brannerite UTi2O6, (110) face, slab thickness = 6.8 Å by PBEsol => largest spin moment on one atom 1.456 μB
dittmarite-type KH2MnPO5, (100) face, slab thickness = 11.3 Å by PBEsol+U (remark: not the ground state) => largest spin moment on one atom 4.671 μB
Cl6 Cs1 Re1, (11-20)-oriented film, thickness ≈ 14 Å, indices referred to the ordered cell, I substituted for the outermost Cl by PBEsol => largest spin moment on one atom 1.284 μB
tetragonal Mn1 Sn1 Te4 Tl2 in No. 121, (100) face, slab thickness = 4.2 Å by r²SCAN (remark: not the ground state) => largest spin moment on one atom 4.537 μB
monoclinic Br4 Cl2 Re1 Tl2 in No. 12 by r2SCAN+rVV10 (remark: not the ground state) => largest spin moment on one atom 2.019 μB
orthorhombic F5 K2 Ti1 in No. 71, (100) face, slab thickness = 6.0 Å by PBEsol => largest spin moment on one atom 0.798 μB
Yb4Rh7As6 in Im-3m by PBEsol => largest spin moment on one atom 0.231 μB
Y2Sc2GaN5 in R3m, neutral Y vacancy (site 2 of 2), 30-atom cell by PBEsol => largest spin moment on one atom 0.173 μB